Calculated properties

The reaction N-H* + PO(OMe)3 → N-PO(OMe)2* + MeOH (first ligand exchange) on (0001) surface of β-Si3N4 covered with NH2 (6.0 nm⁻²) and NH (6.0 nm⁻²) (computational cell spanning 1.50 nm^2) was studied in RPBE//r2SCAN+rVV10 (remark: not checked against measurements), where its adsorption energy before reaction (negative if bound) equals 0.15 eV, its reaction energy (from the separated reactants to the separated products) equals 0.26 eV, its reaction energy (from the separated reactants to the separated products, at the best site found) equals 0.17 eV, its reaction energy (from the separated reactants to the adsorbed products, before desorption) equals 0.30 eV and its desorption energy of the gaseous product equals -0.05 eV.
Within RPBE//r2SCAN+rVV10, the ligand transfer F* + Ga(NMe2)3 → NMe2* + GaF(NMe2)2, which hands NMe2 to a top Mg atom (originally bonded to 5 F) on MgF2 surface with (110) orientation (in-plane supercell area: 1.58 nm2) (remark: not checked against measurements) is found to have an adsorption energy before reaction (negative if bound) of 0.07 eV, a reaction energy (from the separated reactants to the separated products) of 2.02 eV, a reaction energy (from the separated reactants to the adsorbed products, before desorption) of 1.52 eV and a desorption energy of the gaseous product of 0.49 eV.
The etch step (*Ge)Ge(OH)3 + H2O(g) → *GeH + Ge(OH)4(g) (H2O breaking the last Ge-Ge back bond; once the site has reacted with 2 H2O) on Ge(100)-(2×1), with one H on each dimer atom (1.28 nm² cell) was studied in r2SCAN+rVV10 (remark: not checked against measurements), where its adsorption energy before reaction (negative if bound) equals -0.50 eV.
The reaction O-H* + Nb(OEt)5 → O-Nb(OEt)4* + EtOH (first ligand exchange) on hydroxylated α-Al2O3(0001) surface with 15.3 nm⁻² of bridging OH (computational cell spanning 1.37 nm^2) was studied in RPBE//r2SCAN+rVV10 (remark: not checked against measurements), where its adsorption energy before reaction (negative if bound) equals 0.74 eV, its reaction energy (from the separated reactants to the separated products) equals 0.78 eV, its reaction energy (from the separated reactants to the separated products, at the best site found) equals 0.82 eV, its reaction energy (from the separated reactants to the adsorbed products, before desorption) equals 0.56 eV and its desorption energy of the gaseous product equals 0.22 eV.
Within r2SCAN+rVV10, the etch step (*Si)3SiBr + HF(g) → (*Si)2SiBrF + *SiH (HF breaking the Si-Si back bond) on Si(111), with one Br on each top Si atom (1.15 nm² cell) (remark: not checked against measurements) is found to have an adsorption energy before reaction (negative if bound) of -0.21 eV and a reaction energy (from the separated reactants to the product, at the best site found) of 0.56 eV.
Within HSE06-D3(BJ)//r2SCAN+rVV10 with a ωB97M-V cluster correction, the etch step (*O)3SiF + CF2(g) → (*O)2SiF-CF2-*O (CF2 inserting into the Si-O back bond) on amorphous SiO2 with an areal fluorine density of 4.1 atoms/nm² (initial bond lengths at the reacting Si: Si–F 1.56, Si–O 1.61, 1.62 and 1.64 Å, cleaved bond 1.62 Å, 1.45 nm² supercell) (remark: not checked against measurements; one patch of a glass that a learned potential made; one site of one small amorphous model; the surface is metastable, as it has a lower form) is found to have an adsorption energy before reaction (negative if bound) of -0.27 eV and a reaction energy (from the separated reactants to the product) of -1.17 eV.
Within ωB97M-V//r2SCAN+rVV10, the reaction CH3(g) + H* → CH4(g) (abstraction by a radical) at a surface C atom on H-terminated diamond(110) (1.07 nm² simulation cell) (remark: not checked against measurements) is found to have an adsorption energy before reaction (negative if bound) of -0.16 eV, a reaction energy (from the separated reactants to the separated products) of -0.39 eV, a reaction energy (from the separated reactants to the adsorbed products, before desorption) of -0.57 eV and a desorption energy of the gaseous product of 0.18 eV.
Within RPBE//r2SCAN+rVV10, the reaction N2H4 → NHNH2* + H* (dissociative adsorption) on bare AlN(10-10) (0.93 nm² cell) (remark: not checked against measurements) is found to have an adsorption energy before reaction (negative if bound) of -1.77 eV, a reaction energy (from the separated reactants to the product) of -2.41 eV and a reaction energy (from the separated reactants to the product, at the best site found) of -2.76 eV.
Within HSE06-D3(BJ)//r2SCAN+rVV10, the reaction N2H4(g) + H* → N2H3* + H2(g) (exchange with a surface group; the molecule's H atom bonds to the surface group's H atom, and the rest of the molecule stays on the surface) at a surface In atom on H-passivated InN(0001) (H on 3 of every 4 surface atoms, 1.30 nm² slab cell) (remark: not checked against measurements; other bonds change too) is found to have an adsorption energy before reaction (negative if bound) of -1.94 eV, a reaction energy (from the separated reactants to the separated products) of -0.90 eV, a reaction energy (from the separated reactants to the adsorbed products, before desorption) of -1.03 eV and a desorption energy of the gaseous product of 0.13 eV.
Within r2SCAN+rVV10, the etch step *LaBr2 + HBr(g) → *LaBr2-Br + H (on 1 O), where Br is shared with La (HBr splitting its H-Br bond; once the site has reacted with 2 HBr) on unpassivated hexagonal La2O3(0001) (lateral cell size: 1.20 nm²) (remark: not checked against measurements) is found to have an adsorption energy before reaction (negative if bound) of -0.36 eV and a reaction energy (from the separated reactants to the product) of -2.27 eV.
Within rev-vdW-DF2//r2SCAN+rVV10, the reaction H2(g) + Cl* → H* + HCl(g) (exchange with a surface group; the molecule's H atom bonds to the surface group's Cl atom, and the rest of the molecule stays on the surface) at a surface In atom on otherwise clean InP(001) with the (2×4) mixed-dimer reconstruction (neighbouring P site occupied by H, cell area 2.77 nm²) (remark: not checked against measurements) is found to have an adsorption energy before reaction (negative if bound) of -0.06 eV, a reaction energy (from the separated reactants to the separated products) of 1.19 eV, a reaction energy (from the separated reactants to the adsorbed products, before desorption) of 0.97 eV and a desorption energy of the gaseous product of 0.22 eV.
Within HSE06-D3(BJ)//r2SCAN+rVV10, the etch step CH2F2(g) → CH2F (on 1 As) + F (on 1 In) (CH2F2 breaking its C-F bond) on clean (110) facet of InAs (lateral cell size: 1.57 nm²) (remark: not checked against measurements) is found to have an adsorption energy before reaction (negative if bound) of -0.33 eV and a reaction energy (from the separated reactants to the product) of -0.65 eV.
Within rev-vdW-DF2//r2SCAN+rVV10, the reaction Si2H6(g) → SiH3* + SiH3* (dissociative adsorption) at the two atoms of one dimer (bare Ge and bare Ge) on H-passivated Ge0.875Sn0.125(001)-2×1, except at the reaction site, pseudomorphic to Ge with −1.9% in-plane strain (2.56 nm² simulation cell) (remark: not checked against measurements; one random arrangement of the alloy) is found to have an adsorption energy before reaction (negative if bound) of -0.39 eV and a reaction energy (from the separated reactants to the product) of -1.62 eV.
The ligand transfer Cl* + Zn(CH3)2 → CH3* + ZnCl(CH3), which hands CH3 to a top Ni atom (originally bonded to 5 Cl) on NiCl2 surface with (10-14) orientation (in-plane supercell area: 1.44 nm2) was studied in RPBE//r2SCAN+rVV10 (remark: not checked against measurements), where its adsorption energy before reaction (negative if bound) equals 0.28 eV and its reaction energy (from the separated reactants to the separated products, in the surface's lowest form found) equals 0.73 eV.
Within rev-vdW-DF2//r2SCAN+rVV10, the reaction H2(g) + CH3* → H* + CH4(g) (exchange with a surface group; the molecule's H atom bonds to the surface group's C atom, and the rest of the molecule stays on the surface) at a surface Ga atom on otherwise clean GaAs(111)A-(2×2) (neighbouring As site occupied by H, cell area 1.66 nm²) (remark: not checked against measurements) is found to have an adsorption energy before reaction (negative if bound) of -0.05 eV, a reaction energy (from the separated reactants to the separated products) of -0.30 eV, a reaction energy (from the separated reactants to the adsorbed products, before desorption) of -0.42 eV and a desorption energy of the gaseous product of 0.12 eV.
The reaction O-H* + Ti(OiPr)4 → O-Ti(OiPr)3* + iPrOH (first ligand exchange) on wurtzite-phase ZnO(0001) ALD starting surface with 5.6 bridging hydroxyls (OH) per nm² (1.08 nm² simulation cell) was studied in RPBE//r2SCAN+rVV10 (remark: not checked against measurements; the polar slab has an unscreened field), where its adsorption energy before reaction (negative if bound) equals 0.82 eV, its reaction energy (from the separated reactants to the separated products) equals -0.04 eV, its reaction energy (from the separated reactants to the adsorbed products, before desorption) equals 0.70 eV and its desorption energy of the gaseous product equals -0.74 eV.